According to hybrid DFT (HSE06), a defect pair of a Mn interstitial and an Au substitutional (Mn(i)–Au(Si)) in diamond cubic Si (charge +1, spin 3/2, about C3v symmetry, nucleus: Mn with 9 Si at 2.51 to 2.77 Å and 1 Au at 2.57 Å, part of the defect and with the most spin) (remark: not checked against measurements; may be spin-contaminated; sensitive to the k-mesh) has a ⁵⁵Mn quadrupole coupling constant C_Q of -29.2 MHz and a η_Q of 0.00. According to r2SCAN on HSE06 geometries, Mn on Ge's site in rutile GeO2 [P42/mnm] (charge -1, spin 2, about D2h symmetry, nucleus: Mn with 6 O at 1.92 to 2.04 Å, part of the defect and with the most spin) (remark: not checked against measurements) has a ⁵⁵Mn quadrupole coupling constant C_Q of -75.3 MHz. According to PBEsol on HSE06 geometries, a defect pair of a vacant N site and Mn substituting for Ga (Va(N)–Mn(Ga)) in wurtzite GaN (charge +3, spin 2, about Cs symmetry, nucleus: Mn with 3 N at 1.88 to 1.91 Å, part of the defect and with the most spin) (remark: not checked against measurements) has a ⁵⁵Mn quadrupole coupling constant C_Q of -106 MHz. According to hybrid DFT (HSE06), Mn substituting for Zn (Mn(Zn)) in wurtzite ZnO [P6_3mc] (charge 0, spin 5/2, about C3v symmetry, nucleus: Mn with 4 O at 2.03 to 2.04 Å, part of the defect and with the most spin) (remark: not checked against measurements) has a ⁵⁵Mn quadrupole coupling constant C_Q of 4.39 MHz and a η_Q of 0.00. At the hybrid DFT (HSE06) level, Mn substituting for Al (Mn(Al)) in alpha-Al2O3 (charge 0, spin 2, about C1 symmetry, nucleus: Mn with 6 O at 1.88 to 2.08 Å, part of the defect and with the most spin) (remark: not checked against measurements) shows a ⁵⁵Mn quadrupole coupling constant C_Q of 79.6 MHz and a η_Q of 0.15.